Simulation summary

the AlF<sub>2</sub> adsorbate on the Al/Rh-terminated RhAl(110) facet was studied in rev-vdW-DF2, where its shortest interfacial Al–Rh bond, adsorbate Al to surface Rh equals 2.52 Å, its shortest Al-Al bond length at the adsorbate/surface interface equals 2.72 Å, its shortest interfacial F–Al bond, adsorbate F to surface Al equals 1.94 Å and its longest Al-F bond length in the adsorbate equals 1.81 Å.